Calculated properties

| compound | space group | case | functional | VBM depth below vacuum [eV] |
|---|---|---|---|---|
| Ag<sub>2</sub>GeS<sub>3</sub> | Cc, No. 9 | (0 1 0) surface plane, 12.1 Å thick film | rev-vdW-DF2 | 5.72 |
| Al<sub>4</sub>NP<sub>3</sub> | R3m, No. 160 | (11-20) surface plane, 5.5 Å thick film | GGA-PBEsol | 5.43 |
| BiSe<sub>2</sub> | C2/m, No. 12 | nanosheet, number of layers: 3 | r2SCAN+D3(BJ) | 5.01 |
| Ra<sub>2</sub>MgF<sub>6</sub> | I4/mmm, No. 139 | (1 0 0) surface plane, 8.2 Å thick film | r²SCAN | 7.42 |
| NaSe | P6<sub>3</sub>/mmc, No. 194 | (11-20) surface plane, 11.6 Å thick film | HISS | 5.08 |
| double perovskite Y<sub>2</sub>CoMnO<sub>6</sub> | - | (0 1 0) surface plane, 5.6 Å thick film | r²SCAN | 5.34 |
| GeC | P2/m, No. 10 | nanosheet, 1 layer thick | LDA | 4.57 |
| AgInSe2 | Pna21 | (010) surface, 8.5 Å film | HSE | 6.18 |